Crystal & Symmetry & System & Method & Result \\
\hline
Fe5Ni2 & No. 12 & -1.2% (001) biaxial strain & PBE & longest Fe–X distance (X = first-shell neighbor) 3.075 angstrom; lattice strain perpendicular to the (001) planes 0.803 % \\
NiFe & No. 12 & -1.5% (100) biaxial strain & PBE & longest Fe–X distance (X = first-shell neighbor) 2.590 angstrom; lattice strain perpendicular to the (100) planes 0.938 % \\
Fe2Co3Au3 & No. 47 & at a pressure of 16 GPa & PBE & longest Fe–X distance (X = first-shell neighbor) 2.720 angstrom; dilatation ΔV/V -7.498 % \\